Calculated properties

SnWS4 in P2/m | r2SCAN+rVV10 (remark: doubtful) | density of states within about 0.2 eV of the Fermi level 0.243 states/eV per atom
monoclinic BaBiO3 in C2/m, +4.5% shear strain between [010] and [001] | RPBE (remark: doubtful) | density of states within about 0.2 eV of the Fermi level 0.085 states/eV per atom
Ta2CN in C2/m | TPSS | density of states within about 0.2 eV of the Fermi level 0.305 states/eV per atom
AgCu₅Sn₂ in Pm, ε_biax = +1% in the (001) plane, all other strains zero | LDA | density of states within about 0.2 eV of the Fermi level 0.269 states/eV per atom | energy relative to the unstrained cell 2.246 meV/atom | mean in-plane stress, positive in tension 2.739 GPa
In₃N₂Sb in I4̄m2 | PBEsol | density of states within about 0.2 eV of the Fermi level 0.307 states/eV per atom
Y₂RuAlO₆ in Fm3̄m, at 20 GPa | r2SCAN+rVV10 | density of states within about 0.2 eV of the Fermi level 0.347 states/eV per atom
AuGaBi₂ in P4/mmm | TPSS (remark: doubtful) | density of states within about 0.2 eV of the Fermi level 0.448 states/eV per atom | mean Fermi velocity 9.846 10⁵ m/s
Ru2MoSi6 in I4/mmm | LDA | density of states within about 0.2 eV of the Fermi level 0.524 states/eV per atom
CoNiCu in C2, -1.5% equibiaxial strain in (010) | AM05 | density of states within about 0.2 eV of the Fermi level 1.186 states/eV per atom | spin polarisation near the Fermi level -72.45 % | largest spin moment on one atom 1.554 μB | energy relative to the unstrained cell 6.546 meV/atom | mean in-plane stress, positive in tension -6.470 GPa
Ag₄AsH in R3̄m, in the Ag₄AsF lattice | PBEsol | density of states within about 0.2 eV of the Fermi level 0.373 states/eV per atom
Ni₆BSi₂ in P6̄2m | PBEsol | density of states within about 0.2 eV of the Fermi level 0.437 states/eV per atom
NbMo₂ in Fmmm | PW91 | density of states within about 0.2 eV of the Fermi level 0.554 states/eV per atom | mean Fermi velocity 7.599 10⁵ m/s